trigonal Ta₂WSi₃C₆ (space group P3m1) by vdW-DF3-opt1 => average volume per atom 12.0 A^3/atom